When tetragonal TaZn8 (100) (I4/mmm, No. 139) (8.2 Å film) is calculated with r2SCAN+rVV10+SOC (remark: doubtful: it includes the strain energy of another functional's geometry), the surface energy per unit area is 1.2 J/m².

When the (311) surface of L12 Pt3Ag (Pm-3m) (5.9 Å film) is calculated with SOGGA (remark: doubtful: it includes the strain energy of another functional's geometry), the surface energy per unit area is 2.2 J/m².

When the (010) surface of IrPdGe2 (Pmn21) (11.1 Å film) is calculated with DFT-PBEsol, the surface energy per unit area is 2.1 J/m².

When tetragonal Sc6RuCo (100) (I4/mmm, No. 139) (8.9 Å film) is calculated with DFT-PBEsol, the surface energy per unit area is 1.4 J/m².